Calculations on the Ti-Nb-Co compound Ti2NbCo3 (Imma, #74) with DFT-r2SCAN yield a mass density of 7.34 g/cm3, an energy relative to the most stable decomposition products of 10 meV per atom, a cohesive energy of the solid of 5.30 eV per atom and an electronic DOS g(EF) of 0.55 per eV per atom.